First-principles data

- antifluorite Li₂O, (111) surface plane, 5.3 Å thin film: DFT (PBE) (remark: doubtful: it includes the strain energy of another functional's geometry) surface energy γ 0.50 J/m²
- ZrNb3 (Cmmm), (010) surface, 4.8 Å film: ADP (force field) surface energy γ 1.21 J/m²
- W₂MoSi₆ (No. 69), (110) surface plane, 7.8 Å thin film: DFT (PBEsol) surface energy γ 2.80 J/m²
- HfNbCN (No. 160), (112̄0) surface plane, 4.8 Å thin film: DFT (PBEsol) surface energy γ 3.25 J/m²
- VTaC₂ (No. 166), (101̄0) surface plane, 5.2 Å thin film: DFT (LDA) surface energy γ 3.83 J/m²
- Co (No. 225), (110) surface plane, 6.1 Å thin film: DFT (PBE) (remark: doubtful: it includes the strain energy of another functional's geometry) surface energy γ 3.26 J/m² [experimental value: Co (Fm-3m): mean surface energy = 2.282 J/m² (high temperature, near melting point)]
- LaSi₂TaO₈ (No. 119), (100) surface plane, 10.3 Å thin film: DFT (r2SCAN) surface energy γ 0.53 J/m²
- M'-YTaO₄, (010) surface plane, 16.6 Å thin film: PET-OMAD-S (machine-learned potential) surface energy γ 0.75 J/m²